Compound & Space group & System & Theory & Remark & Result \\
\hline
IrCo2Ni & Pmmm & (110) surface, 6.3 Å film & GGA-PBE & not the ground state & average distance from each atom to its closest neighbor 2.494 Å; film thickness (nucleus to nucleus) 4.188 Å; minimum distance between any two atoms 2.455 Å \\
BP & P6$_3$/mmc, hexagonal & freestanding sheet, 1-layer slab & rev-vdW-DF2 & - & average distance from each atom to its closest neighbor 1.854 Å; vertical distance between the top and bottom atoms 0.000 Å; a 3.211 Å \\
Zr$_2$N$_2$ClBr & R3m, rhombohedral & freestanding sheet, 2 monolayers & PBE+D3(BJ) & - & average distance from each atom to its closest neighbor 2.364 Å; vertical distance between the top and bottom atoms 15.87 Å; average interlayer spacing 9.473 Å \\
Ti2CN & R-3m & (10-10) surface, 4.4 Å film & GGA-PBE & - & average distance from each atom to its closest neighbor 1.967 Å; film thickness (nucleus to nucleus) 3.946 Å; minimum distance between any two atoms 1.897 Å \\
L12 Fe3Pt & Pm-3m & (111) surface, 6.5 Å film & GGA-PBE & - & average distance from each atom to its closest neighbor 2.620 Å; film thickness (nucleus to nucleus) 4.342 Å; minimum distance between any two atoms 2.605 Å \\
MnP-type PdSi(010) & - & 3.4-Å-thick slab & GGA-PBEsol & - & average distance from each atom to its closest neighbor 2.329 Å; film thickness (nucleus to nucleus) 1.478 Å; minimum distance between any two atoms 2.329 Å \\
IrAl$_3$(11$\bar{2}$0) & R$\bar{3}$m, rhombohedral & 5.8-Å-thick slab & r²SCAN & - & average distance from each atom to its closest neighbor 2.549 Å; film thickness (nucleus to nucleus) 4.373 Å; minimum distance between any two atoms 2.446 Å \\
CsCl & - & (110)-cut slab, thickness ~14 Å, F replacing the outermost Cl atoms & GGA-PBEsol & - & average distance from each atom to its closest neighbor 3.225 Å; vertical distance between the top and bottom atoms 10.94 Å; nearest-neighbour distance from a substitution site to the rest of the slab 3.002 Å \\
Pd(110) & - & 9.7-Å-thick slab & GGA-PBE & - & average distance from each atom to its closest neighbor 2.728 Å; film thickness (nucleus to nucleus) 8.202 Å; minimum distance between any two atoms 2.716 Å \\
C54 TiGe$_2$(100) & - & 5.1-Å-thick slab & GGA-PBE & - & average distance from each atom to its closest neighbor 2.446 Å; film thickness (nucleus to nucleus) 3.055 Å; minimum distance between any two atoms 2.370 Å \\
WMo(010) & Cmmm, orthorhombic & 9.0-Å-thick slab & GGA-PBE & - & average distance from each atom to its closest neighbor 2.679 Å; film thickness (nucleus to nucleus) 6.619 Å; minimum distance between any two atoms 2.661 Å \\
InAlN$_2$(100) & Pna2$_1$, orthorhombic & 5.7-Å-thick slab & GGA-PBEsol & - & average distance from each atom to its closest neighbor 1.868 Å; film thickness (nucleus to nucleus) 3.891 Å; minimum distance between any two atoms 1.771 Å \\
AlAs(110) & - & 22.3-Å-thick slab & GGA-PBE & - & average distance from each atom to its closest neighbor 2.472 Å; film thickness (nucleus to nucleus) 20.73 Å; minimum distance between any two atoms 2.445 Å \\
Au & Fm-3m & (110) surface, 4.3 Å film & GGA-PBEsol & - & average distance from each atom to its closest neighbor 2.792 Å; film thickness (nucleus to nucleus) 2.761 Å; minimum distance between any two atoms 2.761 Å \\
Mg$_5$ZnO$_6$(010) & Cmmm, orthorhombic & 12.7-Å-thick slab & r²SCAN & - & average distance from each atom to its closest neighbor 2.092 Å; film thickness (nucleus to nucleus) 10.69 Å; minimum distance between any two atoms 2.081 Å \\
HfCoNiSi2 & I-4m2 & (100) surface, 3.7 Å film & GGA-PBE & - & average distance from each atom to its closest neighbor 2.258 Å; film thickness (nucleus to nucleus) 3.042 Å; minimum distance between any two atoms 2.208 Å \\